Computed values

HSE06 with r²SCAN's spin-orbit shift run on MoxW1−xS2 (x = 0.5)/HfSeS van der Waals heterostructure finished: calculated bandgap of HfSeS = 1.411 eV, calculated bandgap of Mo0.5W0.5S2 = 2.051 eV
HSE06 with r²SCAN's spin-orbit shift run on WS2/ZrSe3 van der Waals heterostructure finished: calculated bandgap of ZrSe3 = 1.222 eV, calculated bandgap of WS2 = 2.044 eV
HSE06 with r²SCAN's spin-orbit shift run on ZrS2/PtSe2 van der Waals heterostructure finished: calculated bandgap of PtSe2 = 1.741 eV, calculated bandgap of ZrS2 = 1.981 eV